Calculated properties

Formula  System  Method  Remark  Intrinsic coercive field from the path's steepest slope (forward) [MV/cm]  Intrinsic coercive field from the path's steepest slope (backward) [MV/cm]
vacancy-compensated Sc-doped Pca2₁ ZrO2, Sc on 6.25% of cation sites and vacancies on 1.56% of O sites  (111)-oriented film at -2% epitaxial strain, biaxial, one Zr30Sc2O63 special quasirandom structure, uniform switching in which polar layers become spacers and vice versa  PBEsol  the same calculation in r2SCAN+rVV10 missed its lab check; real films switch at far lower fields  9.1  6.6
vacancy-compensated Mg-doped Pca2₁ HfO2, Mg on 3.12% of cation sites and vacancies on 1.56% of O sites  ε = 0% (biaxial), (001) film, Hf31MgO63 SQS supercell, uniform P reversal, oxygen moving across the cation planes via a Pbcm structure  r²SCAN+rVV10  this method missed its lab check; real films switch at far lower fields  17.5  17.4